Computed values

We ran PBEsol on Be₂AsN₃ in Cmc2₁ and found that its ΔHf is -0.65 eV per atom.

When MoNbAs₃ in Cm is calculated with PBEsol, the ΔHf is -0.40 eV per atom.